Simulation summary

Formula; Space group; measured; Method; Bulk elastic modulus [GPa]
AlNH3PO4; P3; -; r2SCAN+rVV10; 29
Hf4Sc6C8Sb; P2/m; -; r²SCAN; 123
Sc6Ta3C8Br; P-31m; -; r²SCAN; 196
Bi6Cs2O3S6Cl2; C2/m; -; r2SCAN+rVV10; 45
orthorhombic AlAgO2; -; -; r2SCAN+rVV10; 125
Be7C2N2; P-4m2; -; r²SCAN; 210
CsLaIr4Si4 (cesium lanthanum iridium silicide); P4/mmm; -; r²SCAN; 75
Pa-Pt-Sn compound PaPtSn; F-43m; -; r²SCAN; 112
ThNiRhGa2; P4/nmm; -; r²SCAN; 141
Ni8CrGe7Te8O48; C2; -; r2SCAN+U; 159
Mn5RhIr4Pd; P4/nmm; -; r²SCAN; 206
Ni-Cu-Al compound Ni2CuAl3; P-3m1; -; r²SCAN; 164
Mn15FeV4N20; P-4; -; r²SCAN; 146
RbLa7Sb4Te4; R-3m; -; r2SCAN+rVV10; 47
RaSnO3 (radium tin oxide); Pm-3m; -; r2SCAN+rVV10; 157
Mg6VMn3Fe5H30; P1; -; r²SCAN; 79
Sr3LaSc8O16 (strontium lanthanum scandium oxide); Pm; -; r²SCAN; 158
B2O3; P1; B2O3 (amorphous): bulk modulus 12.1 GPa (293 K); r²SCAN; 21
Sr-Rh-Ga compound SrRhGa4; Pmma; -; r²SCAN; 67
Th16CoNi14CuN32; I4/m; -; r²SCAN; 187
NiGa2S4 (nickel gallium sulfide); P-3m1; -; r2SCAN+rVV10; 46
BeAg24Si7O32; R3; -; r²SCAN; 111
K4SnS4 (potassium tin sulfide); P-43n; -; r2SCAN+rVV10; 25
Hg2K12AsTe5; R-3m; -; r2SCAN+rVV10; 16